- wurtzite GaN (P6₃mc), (In_Ga–V_Ga) defect complex, charge 0, spin 3/2, about Cs symmetry: HSE integrated spin density summed over all Ga sites -0.04 electrons, integrated spin density summed over all In sites 0.00 electrons, integrated spin density summed over all N sites 3.04 electrons